Within PBEsol+U, InAg₃F₈ [P1] (remark: signs depend on the cell's orientation) is found to have a piezoelectric stress constant (e11) of 0.00 C m⁻², a piezoelectric stress constant (e12) of 0.03 C m⁻², a piezoelectric stress constant (e13) of 0.00 C m⁻², a piezoelectric stress constant (e14) of 0.02 C m⁻², a piezoelectric stress constant (e15) of 0.02 C m⁻² and a piezoelectric stress constant (e16) of 0.01 C m⁻².